{"compound": "LaCd5", "space_group": "P6/mmm, #191", "method": "r²SCAN+D3(BJ)", "density of electronic states g(E) within roughly 0.2 eV on either side of the Fermi level [states/eV per atom]": 0.406}
{"compound": "WRu", "space_group": "P4/nmm, #129", "method": "MS1", "density of electronic states g(E) within roughly 0.2 eV on either side of the Fermi level [states/eV per atom]": 0.981}